DFT results

BEEF-vdW on rev-vdW-DF2 geometries predicts that an ordered monolayer of the phosphonic acid C6H6F9O3P (R-PO(OH)2 → RPO3H* + ½ H2, R = 1H,1H,2H,2H-perfluorohexyl) on adsorbate-free Ag(111) surface (molecules packed at 2.32 per nm², 1 to a cell) (remark: this kind of calculation missed its lab check; such changes were mostly too negative) has a work function shift ΔΦ on coating of 0.89 eV.